DFT-PBEsol predicts that Mg3Y2Mn in P4/mmm, tetragonal has a transverse speed of sound in a polycrystal of 2.481 km/s and an elastic Debye temperature of 288.3 K.
PET-OMAD-S (machine-learned potential) gives Mg4Hg2Te5S in P1 a transverse speed of sound in a polycrystal of 1.476 km/s and an elastic Debye temperature of 156.2 K.